Calculated properties

Q: What does MS2 give for Lu2YSc3O9 [P3m1] (+1.5% biaxial strain in the (0001) plane)?
A: The hole effective mass (harmonic mean over directions) is 1.026 mₑ, the energy difference ΔE with respect to the unstrained lattice is 5.264 meV atom⁻¹ and the average of the two in-plane principal stresses (tension taken as positive) is 4.561 GPa.

Q: What does CHGNet 0.3.0 (machine-learned potential) give for TiTaO4 [Cmmm] (-3% uniaxial strain along [010])?
A: The energy difference ΔE with respect to the unstrained lattice is 5.914 meV atom⁻¹ and the uniaxial tensile stress (negative in compression) is -5.139 GPa.

Task: estimate the r2SCAN+rVV10 result for GeGa2Te4 [R-3m] (remark: doubtful: it includes the strain energy of another functional's geometry).
Answer: enthalpy of formation -0.2 eV atom⁻¹

Task: estimate the PET-OMat-S (machine-learned potential) result for MoSn2Se6 [C2/m] (remark: not the ground state; doubtful: it includes the strain energy of another functional's geometry).
Answer: enthalpy of formation -0.3 eV atom⁻¹

Q: What does GGA-PBE give for Si2CGe [P-4m2] (+2% biaxial strain in the (001) plane)?
A: The lattice parameter a is 3.520 angstrom, the lattice parameter c is 5.050 angstrom, the ρ_calc is 3.738 g/cm³, the mean nearest-neighbour distance is 2.100 angstrom, the minimum first-shell distance around C is 2.024 angstrom and the maximum first-shell bond length around carbon is 2.024 angstrom.

Task: estimate the GGA-PBE result for KTlBr2 [P-3m1].
Answer: frequency of the lowest Γ-point optical mode (negative values denote imaginary frequencies) 32.39 cm-1 and ε_∞ (isotropic average) 3.355

Task: estimate the GGA-PBEsol result for TiSi3O8 [P-4m2] (+1% uniaxial strain along [001]).
Answer: average volume per atom 19 A^3/atom

Q: What does GGA-PBE give for CuCl2 [P21/c]?
A: The density of states within about 0.2 eV of the Fermi energy is 0.630 states/eV per atom.